Simulation summary

Within DD-RSH-CAM, CuMgRbTe2 (I-4m2, #119) is found to have a computed E_g^dir of 3.118 eV. Within HSE06, ordered CoCl0.5I2.5 (Amm2, #38) (constrained to the V2ClI5 lattice) is found to have a computed E_g^dir of 1.548 eV. Within PBEsol, NiCoFe2 (P4/mmm, #123) (constrained to the Fe2NiPt lattice) is found to have an electronic density of states near the Fermi level (within about 0.2 eV) of 1.100 states/eV per atom, an avg. Fermi velocity v_F of 3.202 10⁵ m/s, a spin polarization near the Fermi level of -67.89 %, a G_Hill of 48.85 GPa, a VRH Young's modulus of 128.1 GPa and a single-crystal elastic constant C11 of 141.5 GPa. C4H8N10O8 (P-1, #2) was studied in r2SCAN+D4, where its computed E_g equals 2.8 eV. Within r²SCAN, Ru4OsCrTa6 (Immm, #71) (external pressure of 3 GPa) is found to have a distance from Ru to its farthest first-shell neighbor of 3.198 angstrom and a relative volume change of -1.086 %. Zn6Cd2Mg (C2/m, #12) was studied in r²SCAN, where its volumetric mass density equals 6.950 g/cc, its average nearest-neighbor distance ⟨d_NN⟩ equals 2.651 angstrom, its cell parameter a equals 7.499 angstrom, its cell length b equals 4.976 angstrom, its lattice parameter c equals 8.455 angstrom and its ∠(a, c) of the conventional cell equals 103.7 deg. BiMnFr (P4/nmm, #129) was studied in HSE06, where its computed E_g^dir equals 0.931 eV and its largest atomic spin magnetic moment equals 4.370 μ_B. NiTi4InSe8 (F-43m, #216) was studied in r²SCAN (remark: doubtful), where its total magnetic moment per atom equals 0.2 μ_B/atom.